DFT results

AgTi (P-3m1), 2 + 2 superlattice
functional: r2SCAN
ab-plane electron-phonon resistivity at 300 K: 118.6 micro-ohm cm
phonon resistivity ρ_ph parallel to c at T = 300 K: 104.4 micro-ohm cm
λ_e-ph: 0.631
electronic mean free path ℓ at 300 K: 1.743 nm

MoRh3Ru3Ta (P-6m2)
functional: r2SCAN
ab-plane electron-phonon resistivity at 300 K: 17.20 micro-ohm cm
phonon resistivity ρ_ph parallel to c at T = 300 K: 21.61 micro-ohm cm
λ_e-ph: 0.400
electronic mean free path ℓ at 300 K: 6.967 nm

CuMgSr2 (P4mm), on the lattice of Sr2MgAg
functional: r2SCAN
ab-plane electron-phonon resistivity at 300 K: 25.50 micro-ohm cm
phonon resistivity ρ_ph parallel to c at T = 300 K: 21.50 micro-ohm cm
λ_e-ph: 0.315
electronic mean free path ℓ at 300 K: 9.327 nm

CuMg3Rh2 (P4/mmm)
functional: r2SCAN
ab-plane electron-phonon resistivity at 300 K: 7.669 micro-ohm cm
phonon resistivity ρ_ph parallel to c at T = 300 K: 6.584 micro-ohm cm
λ_e-ph: 0.191
electronic mean free path ℓ at 300 K: 19.20 nm